{"formula": "ordered Sb₂Se₀.₅Te₂.₅", "sg": "C2/m", "case": "two-dimensional crystal, 1 layer", "xc": "PBEsol+D3", "calculated band-gap energy [eV]": 0.52}
{"formula": "AuCd", "sg": "R-3m", "case": "neutral Au vacancy (V_Au), 32-atom cell, Au-rich", "xc": "DFT (PBEsol)", "energy of formation [eV]": 0.53}
{"formula": "ordered WSe₁.₇₅Te₀.₂₅", "sg": "P3m1", "case": "I on the Se site (I_Se) (site 2 of 7), 1 in 28", "xc": "PBE+D3(BJ)", "lattice parameter a [angstrom]": 3.311, "c-axis lattice parameter [angstrom]": 25.96, "average bond length at the dopant site (3 nearest neighbors) [angstrom]": 2.773, "relative change in volume per atom [%]": 0.801}
{"formula": "SrPd2Ge2", "sg": "I4/mmm", "xc": "LAK", "D(E) averaged from about 0.4 eV below to about 0.4 eV above EF [states/eV per atom]": 0.515}
{"formula": "Pt₂Sn₃", "sg": "P6₃/mmc", "case": "neutral H interstitial defect (Hᵢ), 30-atom cell", "xc": "DFT (PBEsol)", "D(E) averaged from about 0.4 eV below to about 0.4 eV above EF [states/eV per atom]": 0.301}
{"formula": "ordered GaAs₀.₂₅P₀.₇₅", "sg": "P-43m", "xc": "GFN1-xTB (tight binding)", "highest Γ-point phonon frequency of the simulation cell [1/cm]": 307.6, "ΔH_mix relative to GaAs (F-43m) and GaP (F-43m) [meV per atom]": -15.86}
{"formula": "SnGe6Si", "sg": "P3m1", "case": "P substituting for Si, 1 in 4", "xc": "DFT (PBE)", "ΔE_sub [eV]": 0.24}
{"formula": "β-brass (CuZn)", "sg": "Pm-3m", "case": "(110) surface, 12.5 Å film", "xc": "DFT (PBEsol)", "remark": "doubtful", "D(E) averaged from about 0.2 eV below to about 0.2 eV above EF [states/eV per atom]": 0.333}